Simulation summary

cubic TaAlMg2O6 [Fm-3m, no. 225] by PBE -> mean electron effective mass 0.31 m_e
Sr2ZrSnO6 [Fm-3m] by PBEsol -> mean electron effective mass 0.37 m_e
lisitsynite (KBSi2O6), under 3 GPa pressure by PBEsol -> mean electron effective mass 0.51 m_e
rhombohedral ZnCd2MgO4 [R3m, no. 160] by PBEsol (remark: doubtful: the gap is so narrow that the bands may be inverted) -> mean electron effective mass 0.08 m_e